First-principles data

compound & space group & functional & remark & energy of mixing from Ba5Ca and Ba5La in the P4/mmm structure [meV/atom] \\
\hline
Ba-Ca-La compound Ba10CaLa & I4/mmm & WC & doubtful: it includes the strain energy of another functional's geometry & -3.298 \\